Computed values

| formula | space group | system | method | remark | result |
|---|---|---|---|---|---|
| the aqueous equilibrium [In(H2O)6]³⁺ + I⁻ ⇌ [InI(H2O)5]²⁺ + H2O | - | - | ωB97M-V/C-PCM//B3LYP-D4 with no outer waters | the same calculation in ωB97M-V/SMD missed its lab check | log K for binding at 25 °C 11.9 |
| perovskite polymorph of GdScO₃ | - | P21/m phase, (001) film, biaxial strain of -1% | GGA-PBEsol | not checked against measurements; 4f levels left out | calculated Eg 4.44 eV |
| ZnInGaO₄ | R3m, rhombohedral | boron at the gallium position, ordered structure, charge state +2, off-center B, free-carrier scattering neglected, defect concentration 1 × 10²⁰ cm⁻³, directionally averaged | PBEsol (partly with r2SCAN force constants) + T-matrix and Boltzmann transport | the same calculation in r2SCAN missed its lab check on dopants that give free carriers; the defect's scattering is probably a little low; the real, disordered material conducts heat much less well | κL at 200 K 23.5 W/m-K; κL at 400 K 12.0 W/m-K; κL at 600 K 8.13 W/m-K |
| previously bare (111) facet of bixbyite-phase In₂O₃ on which O atoms at an areal density of 5.1 nm⁻² have each been replaced with 2 Br | - | reaction O(surface) + Br2(g) → 2 Br(surface) + 1/2 O2(g), lateral cell area of 1.78 nm² | r2SCAN+rVV10 | not checked against measurements; a rebuilt layer, which a real surface needn't reach | mean energy change of the reaction on going from zero to this coverage -0.66 eV |
| gaseous Mo(C5H4tBu)2O | - | from the crystal with space group C2/c, 2 formula units per primitive cell | rev-vdW-DF2 | - | permanent electric dipole moment (μ) 2.51 D; d_avg(Mo–O) 1.727 angstrom; d_avg(Mo–C) 2.386 angstrom |
| dimerized Si(100) (2×1) fully covered by NH₂/H pairs, one per dimer, with the NH₂ groups in line along one side of the row | - | surface N atom (bonded to H and Si, and to Si of the adsorbate; donating an H bond to N; level with the adsorbate-free surface's top heavy atom) beside the adsorbed product of the step N-H* + SiMe3(NMe2) → N-SiMe3* + HNMe2, 0.85 nm⁻² coverage | r2SCAN on r2SCAN+rVV10 geometries | the product may have lower forms | N Bader charge (ground state) -1.99 e; QTAIM charge of N in the presence of the core hole, including the hole's charge -1.61 e |
| 180° domain wall on the (314̄0) plane in wurtzite MgS | - | IDB*-type boundary kinked every 3½ cells, advancing by displacement of its kinks, biaxially strained by -3% in the plane normal to the polar axis | GGA-PBEsol | not checked against measurements | wall energy 114.5 mJ/m²; activation energy per unit area for moving the entire domain wall one step 65.1 mJ/m²; domain-to-domain polarization change, ΔP 122.0 μC/cm² |
| the gas-phase dissociative electron attachment e⁻ + Pd(OAc) → Pd + OAc⁻ | - | - | r2SCAN-D4//ωB97X-D3(BJ) | not checked against measurements | thermochemical reaction threshold ΔE(0 K) 0.15 eV |
| molybdenum in place of an tungsten atom in amorphous Ni₅₅W₄₅ | - | mean value over the sites sampled | RPBE on r2SCAN geometries | not checked against measurements; a learned potential made the glass; only 1 site gave a value | E_sub (vs. bulk Mo and bulk W) -0.09 eV |
| V_O in a-In-Ga-Zn-O (In:Ga:Zn = 2:1:2) | - | S6 (161-atom structural model) | DD-PBE0 | a learned potential made the glass; not checked against measurements | energy separation EC − ET for the +2/0 transition between the lowest-energy sites of the two charge states -0.05 eV |
| the aqueous equilibrium [Ce(H2O)8]³⁺ + C3H2O4²⁻ ⇌ [Ce(C3H2O4)(H2O)8]⁺ | - | ligand, in any protonation state: malonate | r2SCAN-D4/SMD//B3LYP-D4 with no outer waters | the same calculation in ωB97M-V/SMD missed its lab check; the method's mean absolute error on like measurements is 8.8 log units; Ce's f orbital was held fixed, which can move it by several kJ/mol | log K for binding at 25 °C 12.9 |
| hydroxylated monoclinic ZrO₂(1̄11) facet bearing 4.5 bridging OH groups per square nanometer | - | tetrakis(dimethylamido)hafnium adsorbed, lateral cell area: 1.33 nm² | HSE06-D3(BJ)//r2SCAN+rVV10 | not checked against measurements; includes a rearrangement of the surface | molecular adsorption energy (negative if bound) -3.18 eV |
| interstitial C at the asymmetric 61.9° grain boundary (1 -5 5)/(-7 -1 1) (Σ17) in fluorite CoSi2 | - | site ranked 3 of 107 from the most stable by a learned potential, 0.99 solute atoms per nm² | GGA-PBEsol | not checked against measurements; may depend on the cell's size | segregation energy (segregated site minus most favorable site in bulk CoSi₂) -0.82 eV |
| a-Si₃N₄ surface bearing 4.3 NH₂ groups and 4.3 NH groups per nm² | - | reaction N-H* + Ru(tmm)(CO)3 → N-Ru(CO)3(tmm·H)* (Ru(tmm)(CO)3 = tricarbonyl(trimethylenemethane)ruthenium) at a full inhibitor layer of benzenethiol (bound by PhSH + NH2* → C6H5S* + NH3; 3.4 per nm²), less one molecule per cell,, at a gas pressure of 10 Pa, in a 1.16 nm² simulation cell | transition-state theory on ωB97M-V//r2SCAN+rVV10 | not checked against measurements; its edge-sharing tetrahedra may be unusually reactive; one patch of a glass that a learned potential made; the slab has a lower form; with estimated vibrations | Arrhenius activation energy referenced to the adsorbed state at 250 °C 1.64 eV; log10[k(250 °C)/s⁻¹] for the adsorbed precursor state reacting -2.7; common logarithm of the rate coefficient for the reverse process (per second) at 250 °C 2.7; log10 of the gross forward rate per site in s⁻¹ at 250 °C, not corrected for the reverse reaction -11.3 |
| zinc- and titanium-codoped wurtzite Al₀.₇₅Sc₀.₂₅N, with 8.33% and 8.33% of cation sites occupied, respectively | - | zero pressure, one Al₂₈Sc₁₂Ti₄Zn₄N₄₈ SQS, single-domain state | r2SCAN+rVV10 | not checked against measurements | e33 2.40 C/m²; e31 -0.66 C/m²; e15 -0.24 C/m²; thin-film piezoelectric stress constant e31,f (clamped) -2.12 C/m² |
| gas-phase fragmentation of the RuO₂(OH)₂⁻ anion to RuO(OH)₂⁻ and atomic oxygen | - | - | ωB97M-V//ωB97X-D3(BJ) | not checked against measurements; unsure, as CCSD(T) disagrees | D(0 K) 4.37 eV |
| wurtzite Al₀.₇₅Sc₀.₂₅N doped with 16.7% La on the cation sites | - | (0001) thin film under +1% biaxial strain, one quasirandom Al₂₈Sc₁₂La₈N₄₈ supercell | r2SCAN+rVV10 | - | (Z*11 + Z*22)/2 of Al, mean, with axis 3 along c 2.67 e; average Born effective charge of Al along the c axis 2.75 e; (Z*11 + Z*22)/2 of La, mean, with axis 3 along c 3.87 e; average Born effective charge of La along the c axis 3.86 e; (Z*11 + Z*22)/2 of Sc, mean, with axis 3 along c 3.08 e; average Born effective charge of Sc along the c axis 3.36 e |
| WSi₂ | I4/mmm, tetragonal | dissolved Au, element-rich limits at μi = μi(pure element) or where a vacancy formation energy reaches zero, other compounds neglected | PBEsol on r2SCAN geometries | not checked against measurements; may not be converged with the cell's size; this route is in doubt | equilibrium Ea for interstitial diffusion from the ground-state site, W-rich 5.94 eV; equilibrium Ea for interstitial diffusion from the ground-state site, Si-rich 5.44 eV |
| amorphous SiO2 on amorphous InGaZnO4 | - | O atom (bonded to 1 Si at 1.59 Å and 1 In at 2.00 Å with an angle of 144°; 2.6 Å from the defect's centre; 1.1 Å into the amorphous SiO2 from the interface) at an O vacancy (charge +2; 1.3 Å into the amorphous InGaZnO4 from the interface) in a stack | HSE06 ΔSCF | atoms' shifts narrowly missed their lab check; one small model of the interface; includes a wider rearrangement of the stack; atoms move off their sites; not converged with the cell's size | O 1s binding energy shift with respect to the same atom without the defect 0.94 eV |
| alpha-Al2O3 | R-3c | Zn on Al's site, charge -1, atom: Al with 6 O at 1.90 to 1.92 Å, 2.7 Å from the defect | r2SCAN meta-GGA | - | net Bader charge on Al in the ground state 2.52 e; change in Al Bader charge relative to the perfect crystal 0.00 e |
| Cu | Fm3̄m, cubic | cleavage through a sheet of Ga on Cu sites in the (111) plane, 4.52 Ga atoms/nm² (1 per 4 primitive surface cells), charge-neutral supercell, cleaved between atomic layers 2.06 Å apart | r2SCAN meta-GGA | - | normal traction Tn at rigid opening δ = 0.25 Å 17.4 GPa; normal traction Tn at rigid opening δ = 0.45 Å 20.2 GPa; normal traction Tn at rigid opening δ = 0.65 Å 18.9 GPa; normal traction Tn at rigid opening δ = 0.9 Å 15.6 GPa; normal traction Tn at rigid opening δ = 1.4 Å 9.28 GPa; normal traction Tn at rigid opening δ = 2.2 Å 3.19 GPa |
| aqueous [TeF2(OH)2(H2O)] | - | square pyramidal, singlet | B3LYP-D4/C-PCM with 12 explicit outer waters | - | average Te–F bond length 2.063 angstrom; mean bond length ⟨Te–OH⟩ 1.944 angstrom; average Te–Ow bond distance 2.702 angstrom; number of solute–H···OH₂ hydrogen bonds to the outer waters 3; number of solute–outer water hydrogen bonds with the solute as acceptor 2 |
| Pt | Fm3̄m, cubic | shear plane (001), shear direction [110], remaining stresses zero | r2SCAN meta-GGA | a lower, probably false magnetic state was set aside | deformation energy (1.4% strain in shear) 0.5 meV atom⁻¹; deformation energy (3.5% strain in shear) 2.9 meV atom⁻¹ |
| hexafluoroacetylacetone (enol) adsorbed on hydroxylated monoclinic HfO2(-111), with 2.3 terminal OH and 2.3 bridging OH per nm² | - | intact molecule, surface coverage 0.76 nm^-2 | r2SCAN+rVV10 | at best metastable, as a reacted form is lower in r2SCAN+rVV10; a bond of the surface opens | largest Δr(C–F) upon adsorption 0.055 angstrom |